Simulation summary

V_SiH_3 complex near the SiO₂/Si₀.₇₅Ge₀.₂₅(001) interface with the Si₀.₇₅Ge₀.₂₅ strained to Si, z = 3.5 Å into Si₀.₇₅Ge₀.₂₅, with z = 0 at interface 1
functional: DFT (r2SCAN)
remark: one site in one model; shallow levels aren't counted
stable charge with the Fermi level at the VBM of Si0.75Ge0.25: 0.00 e
stable charge with the Fermi level at the CBM of Si0.75Ge0.25: -1 e

N on Si's site near the interface of pseudomorphic Si0.75Ge0.25 on Si(001), 3.7 Å into the Si from interface 1, at a site bonded to 4 Si
functional: DFT (r2SCAN)
remark: one site in one model; shallow levels aren't counted
stable charge with the Fermi level at the VBM of Si0.75Ge0.25: 0.00 e
stable charge with the Fermi level at the CBM of Si0.75Ge0.25: -1 e